r2SCAN on HSE06 geometries run on wurtzite gallium(III) nitride, Hg substitutional on Ga (Hg(Ga)), charge +1, spin 1, about Cs symmetry, nucleus: Ga with 4 N at 1.93 to 1.95 Å, 3.91 Å from the atom with the most spin, mean of 2 alike finished: nuclear quadrupole coupling constant (NQCC) of gallium-69 = -7.28 MHz, Voronoi atomic spin population ρ = 0.002 electrons